DFT results

| Formula | Symmetry | Method | Result |
|---|---|---|---|
| VScN$_2$ | R-3m, No. 166 | r2SCAN | theoretical density 5.14 g/cm^3; signed distance to the hull of all other phases (positive above) 53 meV atom⁻¹; cohesive energy (E$_{coh}$) 6.28 eV per atom; density of states at the Fermi level 0.21 per eV per atom |
| Pd$_2$CuF$_6$ | P2$_1$/c, No. 14 | r²SCAN+rVV10 | calculated E$_g$^dir 1.41 eV |